At the r²SCAN level, NbF5 in Pnma shows a r2SCAN gap without the coupling of 5.52 eV.

According to r²SCAN, CoCuTe4 in C2/m has a colour CIELAB (L*) of 82, a colour CIELAB (a*) of -1, a colour CIELAB (b*) of 3 and a colour CIELAB (C*) of 4.